r²SCAN predicts that ordered Mg0.25Cd0.75Se (I-42m) has a calculated Kane energy at the minimum direct band gap of 9.99 eV and a calculated offset of the absorption edge above Eg of 0.09 eV.